First-principles data

* cubic ZrCaF6: rev-vdW-DF2 volume per atom 19.6 A^3/atom
* beta-Si3N4 (P6_3/m, #176), +1.12% [0001]/[11-20] shear strain: r2SCAN meta-GGA elastic strain energy 0.445 meV per atom, shear stress σ_s 1.225 GPa